Simulation summary

| formula | case | theory | length of the newly formed Ge–O bond in the product [angstrom] | length of the newly formed Ge–H bond in the product [angstrom] |
|---|---|---|---|---|
| (100) germanium with a 2×1 dimer reconstruction and every dimer atom singly H-terminated | etch step (*Ge)2Ge(OH)2 + H2O(g) → (*Ge)Ge(OH)3 + *GeH (H2O breaking the Ge-Ge back bond; once the site has reacted with 1 H2O), 1.28 nm² cell | r2SCAN+rVV10 | 1.79 | 1.54 |